RPBE//rev-vdW-DF2 predicts that H2O* → OH* + H* on Mo(110) precovered with 15.2 O/nm² (supercell area of 1.12 nm²) (remark: the surface itself rearranges; the barrier may be too high, as the path starts above the reactants' lowest state; the layer rearranges into a higher form than its reference, and a lower one may exist) has a barrier height from the adsorbed reactant to the transition state of 4.07 eV and a reverse activation barrier from the separately adsorbed products of 3.09 eV.
HSE06 on r²SCAN geometries gives an O atom (bonded to 2 In and 2 Zn; 3.45 Å from the defect) at interstitial H (charge +1; as a hydroxyl; nearest metals Ga at 2.4 Å, Zn at 2.6 Å, In at 2.6 Å, Ga at 3.1 Å and Ga at 3.5 Å) in a-In–Ga–Zn–O with cation ratio In:Ga:Zn = 1:1:4 (remark: such values missed their lab check; a learned potential made the glass) a C_Q(¹⁷O) of 2.87 MHz.